{"compound": "orthorhombic Be₂PN₃", "space_group": "No. 36", "system": "+0.75% uniaxial strain along [001]", "method": "DFT-PBEsol", "remark": "without LO-TO splitting", "top optical phonon [cm-1]": 1009}